Simulation summary

Formula, System, Theory, Remark, Alloy formation energy referenced to the corresponding CrBr3 and VBr3 sheets [meV atom⁻¹]
vanadium chromium bromide VCrBr6, 2D slab, WC, doubtful: it includes the strain energy of another functional's geometry, 11.30